formula & space group & case & functional & remark & result \\
\hline
(0001) diindium tritelluride surface & R$\bar{3}$c & 13.3 Å thick & DFT-r2SCAN & - & surface energy 0.06 J/m² \\
(11$\bar{2}$0) Mo$_2$Ti surface & P$\bar{3}$m1 & 8.8 Å thick & DFT (LDA) & - & calculated band gap 0.00 eV \\
CaCoGa$_4$ & Pmma & - & DFT-r2SCAN & - & lattice constant a 7.648 Å; lattice constant b 3.918 Å; lattice constant c 6.793 Å; density 6.166 g/cm³; mean distance to the nearest neighbour 2.514 Å; shortest distance between two atoms 2.279 Å \\
Bi$_2$GeRh$_3$ & Cmc2$_1$ & - & DFT-HSE06 & - & density of states within about 0.4 eV of the Fermi level 0.415 states/eV per atom \\
(110) Br$_6$CrCs$_2$K surface & Fm$\bar{3}$m & 11.8 Å thick & r²SCAN+rVV10 & - & net magnetic moment 0.30 μB per atom \\
Sc2CoNiGa10 & P4/mmm & neutral Ga vacancy (next to 7 Ga, 2 Ni and 2 Sc), 28-atom cell & DFT-PBEsol & - & density of states within about 0.4 eV of the Fermi level 0.334 states/eV per atom \\
Fe2Ir3Zn & P4/mmm & (110) surface, 7.6 Å film & DFT-HSE06 & - & net magnetic moment 1.48 μB per atom \\
AsSbSiZn & I2$_1$2$_1$2$_1$ & - & DFT-r2SCAN & - & mean electron effective mass 0.09 electron masses \\
CoNiCuAl3 & P4mm & (110) surface, 6.1 Å film & DFT (LDA) & doubtful: it includes the strain energy of another functional's geometry & surface energy 1.95 J/m² \\
Ni6Ge2Si & P-62m & (10-10) surface, 16.7 Å film & DFT-PBEsol & - & surface energy 1.98 J/m² \\
D019 Ir$_3$W & P6$_3$/mmc & silver on the tungsten site, substituted fraction x = 1/6 & BLYP & - & density of states within about 0.4 eV of the Fermi level 0.592 states/eV per atom \\
Y2Ge5 & Pmmn & - & PET-OMat-S (machine-learned potential) & - & bulk modulus 73 GPa \\